{"compound": "Cs2Mo4O13", "space_group": "P63", "method": "r2SCAN+U", "bulk modulus B_0 [GPa]": 26}
{"compound": "cubic CdTe (cadmium telluride)", "space_group": "No. 205", "system": "(210)-oriented surface", "method": "r2SCAN+rVV10", "remark": "perhaps lowered by a distortion", "surface energy per unit area [J/m2]": 0.4}
{"compound": "orthorhombic TlRa", "space_group": "No. 63", "method": "r2SCAN", "bulk modulus B_0 [GPa]": 20}
{"compound": "cubic NdSr3O4", "space_group": "No. 221", "method": "r2SCAN", "lowest plasma energy ħω_p over all polarisations [eV]": 3.86, "ratio of the second-largest to the largest principal plasma energy": 1, "solar absorptance of a flat surface [%]": 54, "light transmittance τ_v of a layer of thickness 10 nm under daylight illumination [%]": 94, "Q_LSP (−ε′/ε″) at 633 nm": 0.83, "reflectivity at 633 nm [%]": 41}
{"compound": "tetragonal Cd2PI", "space_group": "No. 122", "system": "temperature: 300", "method": "HSE06", "c-axis lattice thermal conductivity at 300 K from the Boltzmann transport equation with HSE06 [W m-1 K-1]": 0.62}
{"compound": "orthorhombic Ga5InN6", "space_group": "No. 31", "method": "HSE06", "300 K lattice thermal conductivity (LTC) along a from the Peierls–Boltzmann equation using HSE06 [W m-1 K-1]": 84.49, "b-axis lattice thermal conductivity at 300 K (HSE06, phonon BTE) [W m-1 K-1]": 84.08, "c-axis lattice thermal conductivity at 300 K from the Boltzmann transport equation with HSE06 [W m-1 K-1]": 98.07, "HSE06 BTE mean free path Λ_50 at 50% thermal conductivity accumulation at 300 K [nm]": 447.9, "mean phonon thermal conductivity κ_ph at 300 K for isotopically pure material (Boltzmann transport, HSE06) [W m-1 K-1]": 100.76, "four-phonon scattering fraction for heat-carrying phonons at 300 K (BTE, HSE06) [%]": 3.8}
{"compound": "SrTe", "space_group": "P63/mmc", "method": "r2SCAN", "net magnetization [μB per atom]": 0.0}
{"compound": "CuAlGe2P4", "space_group": "I-42m", "method": "HSE06+D3", "calculated band gap [eV]": 0.9}
{"compound": "tetragonal Zr2CO", "space_group": "No. 141", "method": "r2SCAN with the coupling to phonons", "r2SCAN Sommerfeld coefficient [mJ/(mol K²)]": 4.82}
{"compound": "RhIrS3", "space_group": "Pca21", "method": "r2SCAN+rVV10", "V/N [Å³ per atom]": 16}
{"compound": "cubic SiB4As3", "space_group": "No. 215", "system": "(111)-oriented surface", "method": "r2SCAN", "surface energy per unit area [J/m2]": 1.6}
{"compound": "tetragonal SnIn2ZnP4", "space_group": "No. 82", "method": "r2SCAN+rVV10", "mass per unit volume [g/cm³]": 4.67, "ΔE vs. competing phases [meV/atom]": 3, "E_coh [eV atom⁻¹]": 3.38}
{"compound": "Zn4TeO7", "space_group": "F-43m", "method": "r2SCAN", "mass per unit volume [g/cm³]": 5.31, "ΔE vs. competing phases [meV/atom]": 123, "E_coh [eV atom⁻¹]": 3.71}
{"compound": "CoBO3", "space_group": "R-3c", "method": "r2SCAN+U", "formation enthalpy [eV atom⁻¹]": -1.9}
{"compound": "tetragonal Be4MgSe5", "space_group": "No. 82", "method": "r2SCAN", "mass per unit volume [g/cm³]": 4.02, "ΔE vs. competing phases [meV/atom]": 38, "E_coh [eV atom⁻¹]": 3.96}
{"compound": "trigonal Ir3Si2", "space_group": "No. 164", "method": "linear response in r2SCAN", "electron-phonon mass enhancement parameter λ": 0.17}